monoclinic ZrO2 in P21/c, Cu on Zr's site, charge +1, spin 1, about C1 symmetry, nucleus: Zr with 7 O at 2.07 to 2.19 Å, 4.46 Å from the atom with the most spin by DD-PBE0 on HSE06 geometries (remark: a lower, rearranged state exists) -> net spin on the atom (in its Voronoi cell) -0.019 electrons
zinc-blende GaAs in F-43m, vacancy of As, charge 0, spin 1/2, about Cs symmetry, nucleus: Ga with 3 As at 2.48 to 2.49 Å, with the most spin by r2SCAN on HSE06 geometries (remark: this charge is never the stable one) -> net spin on the atom (in its Voronoi cell) 0.397 electrons
Si, C$_{i}$-Ge$_{Si}$ complex, charge -1, spin 1/2, about Cs symmetry, nucleus: C with 3 Si at 1.76 to 1.80 Å, part of the defect, 1.76 Å from the atom with the most spin by DD-PBE0 on HSE06 geometries -> net spin on the atom (in its Voronoi cell) 0.012 electrons
4H-SiC, Ti$_{i}$ defect, 4H polytype, charge +3, spin 1/2, about Cs symmetry, nucleus: Si with 4 C at 1.77 to 2.13 Å and 1 Ti at 2.23 Å, 2.23 Å from the atom with the most spin by PBEsol on HSE06 geometries (remark: a mean over unlike nuclei or directions) -> net spin on the atom (in its Voronoi cell) 0.043 electrons
monoclinic HfO2 in P21/c, C on O's site next to F on O's site, charge +2, spin 1/2, on the O site with 3 Hf at a mean 2.08 Å and the O site with 3 Hf at a mean 2.08 Å, about C1 symmetry, nucleus: Hf with 7 O at 2.03 to 2.23 Å, 3.14 Å from the atom with the most spin by r2SCAN on HSE06 geometries -> net spin on the atom (in its Voronoi cell) 0.011 electrons
beta-Si$_{3}$N$_{4}$, Ge$_{N}$ defect, charge -2, spin 1/2, on the N site with 3 Si at a mean 1.74 Å, about Cs symmetry, nucleus: Si with 4 N at 1.72 to 1.74 Å, 4.54 Å from the atom with the most spin by HSE06 (remark: this charge is never the stable one) -> net spin on the atom (in its Voronoi cell) 0.019 electrons, net s spin on the atom (in its PAW sphere) 0.006 electrons, net p spin on the atom (in its PAW sphere) 0.009 electrons, net d spin on the atom (in its PAW sphere) 0.002 electrons
low quartz (SiO$_{2}$), Ag$_{Si}$ defect, charge -2, spin 1/2, about C2 symmetry, nucleus: Si with 4 O at 1.59 to 1.62 Å, 6.23 Å from the atom with the most spin, mean of 2 alike by DD-PBE0 on HSE06 geometries -> net spin on the atom (in its Voronoi cell) 0.000 electrons
zinc-blende Si$_{0.5}$Ge$_{0.5}$, Fe$_{i}$ defect, an ordered alloy, charge 0, spin 1, about Td symmetry, nucleus: Si with 4 Ge at 2.40 Å, 6.05 Å from the atom with the most spin, mean of 12 alike by PBEsol on HSE06 geometries -> net spin on the atom (in its Voronoi cell) 0.000 electrons